{"formula": "hcp lanthanum", "sg": "P6₃/mmc", "xc": "GGA-PBE", "electronic DOS in a window of about ±0.2 eV centered on the Fermi energy [states/eV per atom]": 1.938}